Computed values

AsS2 (P21), Ge substituting for S (site 1 of 8), 1 in 16 / PBEsol+D3(BJ) (remark: doubtful: it includes the strain energy of another functional's geometry) / substitution energy 1.54 eV
In3AlAs4 (I-42m, tetragonal), substitutional S on the As site (SAs), 1 of 16 replaced / r²SCAN / substitution energy 0.17 eV
NbRu2Al (Fm-3m, cubic), substitutional Mo on the Ru site (MoRu), 1 of 16 replaced / SOGGA (remark: doubtful: it includes the strain energy of another functional's geometry) / substitution energy 1.68 eV
post-perovskite MgGeO3, substitutional Si on the Mg site (SiMg), 1 of 6 replaced / WC (remark: doubtful: it includes the strain energy of another functional's geometry) / substitution energy 4.10 eV
SnGeSi4 (Pm, monoclinic), substitutional B on the Si site (BSi) (site 4 of 8), 1 of 16 replaced / mBEEF (remark: doubtful: it includes the strain energy of another functional's geometry) / substitution energy 0.93 eV
Ca3Pt4Ga4 (I-42m, tetragonal), substitutional Al on the Ga site (AlGa), 1 of 12 replaced / HSE06 / substitution energy -0.30 eV
Mg7In (C2/m, monoclinic), substitutional Zn on the In site (ZnIn), 1 of 4 replaced / GGA-PBEsol / substitution energy 0.48 eV
Sc3BPb (R-3m, rhombohedral), substitutional As on the Pb site (AsPb), 1 of 7 replaced / WC (remark: doubtful: it includes the strain energy of another functional's geometry) / substitution energy -0.49 eV